With rVV10, we obtain for Zn<sub>2</sub>Pt<sub>5</sub>Cu (I4/mmm) (on the lattice of Mg2Pt5Cu) (remark: doubtful) a mean density of states in a window of roughly ±0.2 eV centred on E<sub>F</sub> of 0.672 states/eV per atom. Calculations on TaMo7 (Cmmm) with HISS yield a mean density of states in a window of roughly ±0.2 eV centred on E<sub>F</sub> of 0.404 states/eV per atom.